Computed values

formula  space group  system  functional  remark  result
the aqueous cleavage of the Si-N bond of Si(NH2)3-NH2 (a cluster model of silicon nitride) by water (helped by F⁻)  -  3 further explicit waters, etchant at 1 mol/L, associative path  r2SCAN-D4/SMD//B3LYP-D4  this method missed its lab check; the change with temperature is unreliable; ωB97M-V's Si-N barriers are far below those from measured etch rates  base-10 logarithm of the per-bond Eyring rate in s⁻¹ at 80 °C and an etchant concentration of 1 mol L⁻¹ -0.8
alpha-quartz SiO2  P3221  Zr on Si's site next to a vacancy of O, charge -1, spin 1/2, about C1 symmetry, nucleus: Zr with 3 O at 1.98 to 2.01 Å, part of the defect and with the most spin  DD-PBE0 on HSE06 geometries  -  spin density integrated over the atom's Voronoi cell 0.662 electrons
low-density a-InGaZnO₄ model with ρ = 5.24 g·cm⁻³  -  O atom (bonded to 1 In, 1 Ga and 2 Zn; 2.55 Å from the defect) at an O vacancy (charge 0; the missing O was bonded to 1 In, 1 Ga and 2 Zn; nearest metals Ga at 1.5 Å, In at 1.9 Å, Zn at 2.4 Å, Zn at 2.5 Å and Zn at 3.6 Å)  r2SCAN meta-GGA  not checked against measurements; a learned potential made the glass; with the core hole its sign may differ  initial-state O 1s core-level binding energy shift relative to the O average in the defect-free film 0.44 eV; initial-state O 1s core-level binding energy shift relative to the same atom in the defect-free structure 0.22 eV
unsaturated bond on a Si atom bonded to three other Si atoms, close to the interface of Si₂N₂O on Si(001)  -  1.0 Å into the Si from interface 2, total charge -1, reaction: Si-H + H in a bond of the channel → bare Si + H2  HSE06 hybrid DFT  one path at one site in one model; the bonds that change differ from those named; the products have a lower arrangement; this method missed its lab check  reverse barrier 0.80 eV; reaction energy 1.21 eV
MIM structure with a monoclinic ZrO₂(010) dielectric, TiN(001) electrodes and 5.5 × 10¹⁴ cm⁻² of excess O  -  Ti atom (bonded to 1 O at 1.93 Å and 5 N at 2.06 to 2.24 Å; in the electrode's outer plane) in a stack  PBEsol ΔSCF on r2SCAN geometries  atoms' shifts narrowly missed their lab check; one small model of the interface  binding energy of the titanium 2p3/2 core level from the Fermi energy, calibrated using one experimental line 456.25 eV; XPS binding-energy shift of Ti 2p referenced to the average line in the electrode's interior 0.76 eV; initial-state Ti 2p binding-energy shift with respect to the average line position in the electrode interior 0.67 eV; core-hole screening contribution to the Ti 2p binding energy shift from the average line position inside the electrode 0.09 eV
ZB GaN containing 16.7% scandium (cation basis)  -  fully relaxed, single Ga₄₀Sc₈N₄₈ SQS  DFT-LDA  not checked against measurements  total energy difference with respect to the wurtzite phase 29.6 meV per formula unit
4H-silicon carbide  P6₃mc, #186  tin-for-carbon substitution (Sn_{C}), Wyckoff 2b site with 4 Si neighbours, mean distance 1.88 Å, under the most favourable growth conditions, Δμ_Sn = 0 eV and Δμ_C = -0.59 eV relative to the elemental phases  r2SCAN with HSE06 band edges  not converged with the cell's size; not checked against measurements  E_f(q = +2, EF = E_VBM) 6.23 eV; E_f(q = +1, EF = E_VBM) 6.80 eV; E_f(q = 0, EF = E_VBM) 7.91 eV; midgap formation energy 7.91 eV
gaseous CFClBr  -  name: bromochlorofluoromethyl radical  ωB97M-V//ωB97X-D3(BJ)  -  C 2p character of the orbital vacated on vertical ionization 42 %; Br 4p character of the orbital vacated on vertical ionization 19 %; Cl 3p character of the orbital vacated on vertical ionization 16 %; F 2p character of the orbital vacated on vertical ionization 9 %; C 2s character of the orbital vacated on vertical ionization 9 %; fraction of the orbital vacated by vertical ionization not spanned by the occupied free-atom shells 5 %
Al,W-codoped polar orthorhombic Hf₀.₅Zr₀.₅O₂ (Pca2₁) with 6.25% Al and 3.12% W on the cation sites  -  fully relaxed, single Zr₁₅Hf₁₄Al₂WO₆₄ SQS  r2SCAN+rVV10  -  average Born effective charge of Al 3.45 e; average Born effective charge of Hf 5.24 e; average Born effective charge of Zr 5.31 e; average Born effective charge of W 6.75 e; average Born effective charge of O -2.60 e
amorphous mixed oxide of indium, gallium and zinc in the atomic proportions 1:1:2  -  Zn atom (bonded to 4 O; to 5 O without the defect; 2.39 Å from the defect) at an O vacancy holding one H (charge +1; as H on metal; the missing O was bonded to 1 In, 1 Ga and 2 Zn; nearest metals In at 2.0 Å, Zn at 2.3 Å, Zn at 2.4 Å, Ga at 2.7 Å and Zn at 3.5 Å)  r2SCAN meta-GGA  not checked against measurements; a learned potential made the glass; includes a lasting rearrangement of the glass; without the cell's charged background, about 0.2 eV higher per unit of positive charge; with the core hole its sign may differ  initial-state Zn 1s core-level binding energy shift relative to the Zn average in the defect-free film 0.11 eV; initial-state Zn 1s core-level binding energy shift relative to the same atom in the defect-free structure -0.10 eV
gas-phase reaction RhCp(CO)(PH3) → RhCp(CO) + PH3  -  -  PBE0-D3(BJ)  -  Rh-P bond distance to the departing ligand in the reactant complex 2.203 Å; total bond order to the leaving ligand (Wiberg-Mayer analysis) 0.70; relaxed force constant of the dissociating bond 217 N/m; q_Bader(LG), reactant (LG = leaving group) 0.22 e; electronic bond dissociation energy without fragment relaxation 223 kJ mol⁻¹
RhCl adsorbed on Al/Rh-terminated RhAl(110)  -  -  optB88-vdW//rev-vdW-DF2  the same calculation in rev-vdW-DF2 missed its lab check  E_form (ref. Rh(s), HCl(g), H₂(g)) -0.28 eV
TaNiB  Cmcm  r2SCAN structure, axes c < a < b  LAK + Boltzmann transport with a constant relaxation time  the same calculation in r2SCAN missed its lab check on Hall coefficients for a constant mean free path; a component's sign depends on the scattering that is assumed; so anisotropic that a polycrystal's value can lie far from the mean  ordinary low-field Hall coefficient RH for B ∥ a at 295 K (negative for electrons) 4.67 ×10⁻¹⁰ m³/C; 295 K ordinary Hall coeff. (low field, B along b, − for electrons, + for holes) -0.141 ×10⁻¹⁰ m³/C; initial slope dρ_H/dB of the ordinary Hall resistivity at 295 K for B ∥ c (negative if electron-like) 1.53 ×10⁻¹⁰ m³/C; direction-averaged ordinary low-field Hall coefficient RH at 295 K (negative for electrons) 2.02 ×10⁻¹⁰ m³/C
Si-terminated hexagonal MoSi₂(101̄1) surface with a layer of adsorbed F atoms  -  surface cell area 1.07 nm²  rev-vdW-DF2  the surface itself rearranges  Φ at 3.7 adsorbates per nm² 5.46 eV; q_Bader per adsorbate (average, 3.7 nm⁻²) -0.86 e; Φ at 7.5 adsorbates per nm² 5.91 eV; q_Bader per adsorbate (average, 7.5 nm⁻²) -0.85 e; Φ at 11.2 adsorbates per nm² 6.52 eV; q_Bader per adsorbate (average, 11.2 nm⁻²) -0.85 e
gas-phase dissociative electron attachment e⁻ + PH2(OSiMe3) → PH2⁻ + OSiMe3  -  -  CCSD(T)//ωB97X-D3(BJ)  not checked against measurements  thermochemical threshold at 0 K 2.78 eV
adsorbate-free Mo(110)  -  N atom (bonded to 3 Mo of the surface) of adsorbed atomic N, surface concentration Γ = 0.89 nm⁻²  r2SCAN on r2SCAN+rVV10 geometries  -  ground-state partial charge on N from Bader analysis -1.25 e; QTAIM charge of N in the presence of the core hole, including the hole's charge -1.16 e; core-hole-induced increase in the adsorbate's Bader electron count (overestimates CT) 0.92